{"formula": "GaAl₂In₃Se₆", "case": "2D form", "xc": "PET-MAD-S 1.6 (machine-learned potential)", "mixing energy relative to isostructural InGaSe₂ and InAlSe₂ sheets [meV/atom]": -9.576}